Simulation summary

O3-potassium chromite; HSE06; narrowing of the HSE06 gap on aligning the spins 0.66 eV; HSE06 gap with parallel spins 4.13 eV
K4TlI5 (I4/m); r2SCAN+rVV10; net moment 0.0 μB per atom
YWB₂ (Pnma); GGA-PBE; density 9.25 g/cm³; energy above competing phases 50 meV/atom; cohesive energy 6.69 eV/atom; states at Fermi level 0.46 per eV per atom
NaNiSe (P4/nmm); r2SCAN+rVV10; largest atomic moment 0.90 μB; magnetisation 0.22 T; size of the spin polarisation at Fermi level 100 %; lead of parallel spins over the best other order 7 meV per magnetic atom
CsTl4BrF4 (Cmcm); r2SCAN+rVV10; net moment 0.0 μB per atom
Nb₄H₅ (P4̄3m); r²SCAN; net moment 0.0 μB per atom
Na3Mn2O5 (P-1); r2SCAN+U; largest atomic moment 3.29 μB; magnetisation 0.00 T; lead of parallel spins over the best other order -13.9 meV per magnetic atom
Cr₂WSbO₈ (P2); r²SCAN; energy of formation -2.1 eV per atom
Tl₂PbCdSe₄ (C2), compare: mixture; PBEsol against the same mixture; energy in PBEsol above the mixture of its competing phases 58 meV per atom
CuInF₆ (Pnn2); r²SCAN; density 4.66 g/cm³; energy above competing phases 35 meV/atom; cohesive energy 3.64 eV/atom
Cr3WO8 (P2); r2SCAN+U; energy above competing phases 16 meV/atom
BaFe₄S₅ (C2/m); r²SCAN; energy of formation -0.9 eV per atom